formula; symmetry; system; theory; remark; result
TaOsSb(110); F-43m; d_slab = 13.1 Å; DFT-LDA; -; E_vac − EF 4.6 eV
Ca4O3F2; C2/m; N_{O} defect (6-fold site), substituted fraction x = 1/9; mTASK; -; "net spin magnetisation per cell 1 μB; largest atomic spin magnetic moment 0.608 μB"
tetragonal MoGe2; -; As_{Ge} defect, substituted fraction x = 1/18; r2SCAN meta-GGA; -; electronic density of states near the Fermi level (within about 0.4 eV) 0.222 states/eV per atom
Ba2SrNBi; P2/m; Sn substituting for Bi, 1 in 6; TM; doubtful: it includes the strain energy of another functional's geometry; substitution energy 1.0 eV